LAK on r2SCAN geometries predicts that an In atom (neighbours O at 2.11, 2.12, 2.12, 2.20, 2.26 and 2.34 Å; nearest metal In at 3.16 Å; 4.02 Å from the defect) at an O vacancy holding two H (charge +1; as one H on metal and a hydroxyl; the missing O was bonded to 1 In and 2 Ga; nearest metals Ga at 2.0 Å, Ga at 2.2 Å, In at 2.3 Å, Zn at 2.9 Å and Zn at 3.0 Å) in a-InGaZnO4 (remark: a learned potential made the glass; it may ionize in a larger cell; this form is never the stable one in HSE06) has a net s spin on the atom (in its PAW sphere) of 0.005 electrons, a net p spin on the atom (in its PAW sphere) of 0.001 electrons and a net d spin on the atom (in its PAW sphere) of 0.000 electrons.